Computed values

clean Mo(110) surface, O atom (bonded to C; one of 3 alike) of intact adsorbed Mo(CO)6, at a coverage of 0.89/nm² | r²SCAN ΔSCF on r²SCAN+rVV10 geometries (remark: not checked against measurements; partly dissociated, with a bond stretched by over 18%; a charge-transfer final state, so the main line may lie higher) | chemical shift ΔE_b of the O 1s photoelectron line against C-bonded O in Mo hexacarbonyl vapour, on adding the substrate's work function before adsorption -2.51 eV | final-state (screening) part of the O 1s shift (relative to O bonded to C in gaseous hexacarbonylmolybdenum, after adding the adsorbate-free surface's work function) -2.16 eV
gaseous Sn(O)H, name: hydridooxotin | ωB97M-V//ωB97X-D3(BJ) (remark: not checked against measurements) | AIE (cation rearranges) 4.66 eV | vertical electron affinity (VEA) 2.15 eV | adiabatic electron affinity 2.28 eV | VDE of the anion 2.36 eV